strained cells' levels (r2SCAN, without spin-orbit coupling) predicts that As<sub>2</sub>BaGe<sub>2</sub> (P4<sub>2</sub>mc) (temperature: 900, bands: hse06, carriers: holes, doping: 19) has a hole deformation potential of 0.5 eV.
strained cells' levels (r2SCAN, without spin-orbit coupling) gives tungsten iron germanide (WFeGe) (F-43m) (temperature: 900, bands: hse06, carriers: holes, doping: 19) a hole deformation potential of 1.4 eV.
strained cells' levels (r2SCAN, without spin-orbit coupling) predicts that alpha-trizinc diphosphide (temperature: 900, bands: hse06, carriers: holes, doping: 19) has a hole deformation potential of 2.5 eV.
strained cells' levels (r2SCAN, without spin-orbit coupling) predicts that copper antimony ditelluride (CuSbTe<sub>2</sub>) (C2/m) has a hole deformation potential of 2.9 eV.
strained cells' levels (r2SCAN, without spin-orbit coupling) gives MgHgSn2P4 (I-4) a hole deformation potential of 1.4 eV.
strained cells' levels (r2SCAN, without spin-orbit coupling) gives lithium mercury indium telluride (LiHg<sub>2</sub>InTe<sub>4</sub>) (I-4) (temperature: 600, bands: hse06, carriers: holes, doping: 19) a hole deformation potential of 1.3 eV.
strained cells' levels (r2SCAN, without spin-orbit coupling) predicts that AsSbZn<sub>2</sub> (Pca2<sub>1</sub>) (temperature: 600, bands: hse06, carriers: holes, doping: 19) has a hole deformation potential of 1.8 eV.
strained cells' levels (r2SCAN, without spin-orbit coupling) predicts that Sn3As4 (P-43m) (temperature: 900, bands: hse06, carriers: holes, doping: 19) has a hole deformation potential of 1.3 eV.
strained cells' levels (r2SCAN, without spin-orbit coupling) predicts that barium mercury tin phosphide (BaHgSnP<sub>2</sub>) (Cc) (temperature: 600, bands: hse06, carriers: holes, doping: 19) has a hole deformation potential of 0.9 eV.
strained cells' levels (r2SCAN, without spin-orbit coupling) gives HLi<sub>3</sub>Te (Pm-3m) (temperature: 900, bands: hse06, carriers: holes, doping: 19) a hole deformation potential of 3.5 eV.
strained cells' levels (r2SCAN, without spin-orbit coupling) gives silver mercury aluminum telluride (AgHg<sub>2</sub>AlTe<sub>4</sub>) (I-42m) (temperature: 600, bands: hse06, carriers: holes, doping: 19) a hole deformation potential of 2.4 eV.
strained cells' levels (r2SCAN, without spin-orbit coupling) predicts that gallium sesquitelluride (Ga<sub>2</sub>Te<sub>3</sub>) (I-42d) (temperature: 600, bands: hse06, carriers: holes, doping: 19) has a hole deformation potential of 1.6 eV.
strained cells' levels (r2SCAN, without spin-orbit coupling) gives gold aluminum tin telluride (AuAlSnTe<sub>4</sub>) (I-4) (temperature: 600, bands: hse06, carriers: holes, doping: 19) a hole deformation potential of 1.4 eV.
strained cells' levels (r2SCAN, without spin-orbit coupling) predicts that Ag<sub>2</sub>GaInSeTe<sub>3</sub> (P1) (temperature: 900, bands: hse06, carriers: holes, doping: 19) has a hole deformation potential of 2.6 eV.
strained cells' levels (r2SCAN, without spin-orbit coupling) predicts that copper titanium selenide (Cu<sub>2</sub>TiSe<sub>3</sub>) (Pmmn) (temperature: 600, bands: hse06, carriers: holes, doping: 19) has a hole deformation potential of 1.6 eV.
strained cells' levels (r2SCAN, without spin-orbit coupling) gives lithium strontium niobium phosphide (Li<sub>3</sub>Sr<sub>2</sub>NbP<sub>4</sub>) (P-3m1) (temperature: 900, bands: hse06, carriers: holes, doping: 19) a hole deformation potential of 2.2 eV.
strained cells' levels (r2SCAN, without spin-orbit coupling) gives the Sr-Hg-Sn compound Sr<sub>2</sub>HgSn (Fm-3m) (temperature: 600, bands: hse06, carriers: holes, doping: 19) a hole deformation potential of 0.3 eV.
strained cells' levels (r2SCAN, without spin-orbit coupling) predicts that AlPo<sub>6</sub>Y<sub>3</sub> (Cmc2<sub>1</sub>) (temperature: 900, bands: hse06, carriers: holes, doping: 19) has a hole deformation potential of 2.7 eV.
strained cells' levels (r2SCAN, without spin-orbit coupling) predicts that zirconium platinum silicide (ZrPtSi) (F-43m) (temperature: 300, bands: hse06, carriers: holes, doping: 19) has a hole deformation potential of 2.5 eV.
strained cells' levels (r2SCAN, without spin-orbit coupling) predicts that AsGeTe<sub>3</sub> (R-3) (temperature: 600, bands: hse06, carriers: holes, doping: 19) has a hole deformation potential of 1.7 eV.
strained cells' levels (r2SCAN, without spin-orbit coupling) predicts that SScSeTe<sub>2</sub>Y (P1) (temperature: 600, bands: hse06, carriers: holes, doping: 19) has a hole deformation potential of 5.7 eV.
strained cells' levels (r2SCAN, without spin-orbit coupling) gives 2H-LiTaSe2 (P63/mmc) (temperature: 300, bands: hse06, carriers: holes, doping: 19) a hole deformation potential of 3.5 eV.
strained cells' levels (r2SCAN, without spin-orbit coupling) predicts that AgAuGaInSeTe<sub>3</sub> (P1) (temperature: 900, bands: hse06, carriers: holes, doping: 19) has a hole deformation potential of 1.9 eV.
strained cells' levels (r2SCAN, without spin-orbit coupling) predicts that Ag<sub>2</sub>GeHgS<sub>4</sub> (I-42m) (temperature: 900, bands: hse06, carriers: holes, doping: 19) has a hole deformation potential of 2.8 eV.
strained cells' levels (r2SCAN, without spin-orbit coupling) predicts that Ag<sub>2</sub>CdSiTe<sub>4</sub> (I-42m) (temperature: 300, bands: hse06, carriers: holes, doping: 19) has a hole deformation potential of 2.5 eV.
strained cells' levels (r2SCAN, without spin-orbit coupling) gives AsCd<sub>2</sub>P<sub>3</sub>Si<sub>2</sub> (C2) a hole deformation potential of 0.9 eV.
strained cells' levels (r2SCAN, without spin-orbit coupling) predicts that AuScS2 (R-3m) (temperature: 600, bands: hse06, carriers: holes, doping: 19) has a hole deformation potential of 1.7 eV.
strained cells' levels (r2SCAN, without spin-orbit coupling) gives NaBaHgBi (F-43m) (temperature: 300, bands: hse06, carriers: holes, doping: 19) a hole deformation potential of 1.0 eV.
strained cells' levels (r2SCAN, without spin-orbit coupling) gives HNa<sub>3</sub>Te (P6<sub>3</sub>/mmc) a hole deformation potential of 1.3 eV.
strained cells' levels (r2SCAN, without spin-orbit coupling) gives In<sub>2</sub>Li<sub>2</sub>NiPdTi<sub>2</sub> (P-4m2) (temperature: 600, bands: hse06, carriers: holes, doping: 19) a hole deformation potential of 1.3 eV.
strained cells' levels (r2SCAN, without spin-orbit coupling) predicts that copper gold tantalum selenide (Cu<sub>3</sub>Au<sub>3</sub>Ta<sub>2</sub>Se<sub>8</sub>) (R3m) has a hole deformation potential of 0.8 eV.
strained cells' levels (r2SCAN, without spin-orbit coupling) gives copper hafnium telluride (Cu<sub>2</sub>HfTe<sub>3</sub>) (C2/m) (temperature: 600, bands: hse06, carriers: holes, doping: 19) a hole deformation potential of 2.8 eV.